Simulation summary

At the GFN1-xTB (tight binding) level, 2H-SiC (space group #186) (wurtzite-type initial configuration) shows a relative energy E<sub>rel</sub> vs. the P63mc (form 1) polymorph of 19.63 meV per atom.